| Formula | Space group | Case | lab value | Theory | Remark | Result |
|---|---|---|---|---|---|---|
| orthorhombic zirconium germanate (ZrGeO4) | Cmmm | (010) surface plane, 10.0 Å film | - | MACE-MPA-0 (machine-learned potential) | - | γ_surf 1.00 J/m² |
| molysite (ferric chloride) | R-3 | - | - | optB88-vdW | not the ground state | magnetic moment 1.25 μB per atom |
| In4AsP2Sb | P-42m | - | - | GGA-PBEsol | - | volume 28.3 Å3/atom |
| aluminum arsenide (AlAs) | - | film with its surfaces parallel to the (110) planes, about 12 Å thick, with N for the outermost As | - | r²SCAN | - | calculated smallest direct gap 0.251 eV |
| orthorhombic Fe2CoPd | Cmcm | (001) surface plane, 4.0 Å film | - | optB88-vdW | - | magnetic moment 2.02 μB per atom |
| NaCl-type lanthanum phosphide | - | - | formation enthalpy = -72.2 kcal/mol (NaCl type) | GGA-PBEsol | - | E_form -1.56 eV per atom |
| tetrarooseveltite (bismuth arsenate) | - | (001) surface plane, 11.9 Å film | - | GGA-PBE | - | electron affinity (EA) 4.85 eV |
| rutile tin dioxide | - | (100) surface plane, 4.8 Å film | SnO2 (P42/mnm): electron affinity = 4.8 eV | HSE06@PBE | - | electron affinity (EA) 6.08 eV |
| AuCu3-type LaTl3 | - | cadmium-for-thallium substitution (Cd_Tl), 1 in 24 | - | MACE-MPA-0 (machine-learned potential) | - | substitution energy E_sub 0.16 eV |
| monoclinic HfZrTi2Si8 | Cm | - | - | r²SCAN | - | electronic density of states near the Fermi level (within about 0.4 eV) 0.258 states/eV per atom |
| hexagonal indium bismuthide (InBi) | P6_3/mmc | (10-10) surface plane, 7.2 Å film | - | GGA-PBEsol | - | γ_surf 0.23 J/m² |
| SnSi3Ge4 | P-43m | neutral Sn-on-Ge antisite, 32-atom cell, from the pure elements | - | PET-OMAD-S (machine-learned potential) | - | defect formation energy 0.33 eV |
| trigonal Ag2In3 | P-3m1 | - | - | MACE-MPA-0 (machine-learned potential) | - | Voigt–Reuss–Hill shear modulus 5.55 GPa; E_VRH 15.99 GPa; elastic stiffness constant C11 55.84 GPa; elastic stiffness constant C12 45.74 GPa; elastic stiffness constant C13 38.54 GPa; elastic stiffness constant C33 54.57 GPa |
| trigonal Ge2As2Te5 | P-3m1 | phosphorus-for-germanium substitution (P_Ge), 1 in 8 | - | LDA (VWN) | - | calculated maximum gap around the Fermi energy 0.230 eV; calculated occupied-unoccupied gap 0.000 eV |
| SiGe | P3m1 | - | - | GGA-PBE | - | cell length a 3.953 Å; lattice parameter c 6.524 Å |
| trigonal vanadium diselenide (VSe2) | P-3m1 | freestanding sheet, 2 layers | - | PBE+D3(BJ) | not the ground state | magnetic moment 0.14 μB per atom |
| Pt2GeSi | P21/m | (010) surface, 3.7 Å film | - | GGA-PBE | - | γ_surf 0.87 J/m² |
| orthorhombic ScVSi2 | Pmn2_1 | (100) surface plane, 5.4 Å film | - | rSCAN | doubtful: it includes the strain energy of another functional's geometry | γ_surf 1.72 J/m² |
| rhombohedral YInAl2N4 | R3m | (11-20) surface plane, 7.8 Å film | - | GGA-PBEsol | - | electron affinity (EA) 3.19 eV |
| trigonal Cd3SeTe2 | P3m1 | (11-20) surface plane, 4.6 Å film | - | HSE06@PBE | - | calculated energy band gap 2.59 eV |
| diyttrium carbide (Y2C) | - | film with its surfaces parallel to the (11-20) planes, about 7 Å thick, with La for the outermost Y | - | r²SCAN | - | work function Φ 2.39 eV |
| trigonal Hf2TiCN2 | P-3m1 | (10-10) surface plane, 11.0 Å film | - | MS2 | - | work function Φ 3.72 eV |
| trigonal AlBN2 | P3m1 | (11-20) surface plane, 4.3 Å film | - | vdW-DF-cx | doubtful: it includes the strain energy of another functional's geometry | γ_surf 1.99 J/m² |
| hexagonal NbWSe2Te2 | P-6m2 | tantalum-for-tungsten substitution (Ta_W), 11.1% Ta | - | rev-vdW-DF2 | doubtful | electronic density of states near the Fermi level (within about 0.4 eV) 0.553 states/eV per atom |
| Ga4AlP5 | I-4m2 | - | - | PBE+D3(BJ) | doubtful: it includes the strain energy of another functional's geometry | E_form -0.47 eV per atom |
| GaAl4As5 | Imm2 | (100) surface, 8.0 Å film | - | rSCAN | - | calculated smallest direct gap 1.430 eV |
| orthorhombic LaScO3 | Pnma | - | - | MACE-MPA-0+D3(BJ) (machine-learned potential) | - | E_form -3.79 eV per atom |
| monoclinic ordered Sn0.75Si0.25O2 | P2 | - | - | rigid-ion Morse (force field) | - | volume 10.9 Å3/atom |
| rhombohedral TaSiC2 | R3m | - | - | PET-OMat-S (machine-learned potential) | - | B0 193 GPa |
| cubic PdAu | Pm-3m | (110) surface plane, 11.4 Å film | - | rev-vdW-DF2 | - | work function Φ 5.58 eV |
| In4P3N | P-43m | - | - | r²SCAN | - | volume 22.9 Å3/atom |
| triclinic ZrGeSi4N8 | P1 | - | - | GGA-PBEsol | doubtful: it includes the strain energy of another functional's geometry | E_form -0.89 eV per atom |